Computed values

1. Sc₂V₂AlGaAs₂ in P2₁, no. 4, m/n superlattice, m = 2, n = 2: DFT (PBEsol) D_calc 5.619 g/cm3, avg. NN distance rNN 2.555 Å, unit-cell edge length a 6.702 Å, unit cell dimension b 5.169 Å, unit-cell parameter c 7.479 Å, conventional unit-cell parameter β 90.00 deg
2. Al₄P₂AsSb in I4̄, no. 82: r2SCAN meta-GGA calculated band gap 1.51 eV
3. Pt₃PdSi₄ in Pm, no. 6: PET-OMat-S (machine-learned potential) formation energy from the elements -0.64 eV atom⁻¹
4. chromium diselenide (CrSe₂), 2D form, 2L, θ = 180°, Se atop Se: HSE06 hybrid DFT (remark: doubtful: this k-mesh is coarse for a metal) work function φ 6.44 eV
5. ZrSSe, 2D form: HSEsol (remark: doubtful) electron affinity χ 5.08 eV
6. ScAlO3 in Cm: DFT (PBEsol) me* 0.71 m_0
7. In₂SeS, 2D form, two monolayers in the same orientation, selenium above sulfur: HSE06 hybrid DFT calculated band gap 2.17 eV
8. antiperovskite lithium oxide bromide: HSE06@PBE calculated band gap 5.98 eV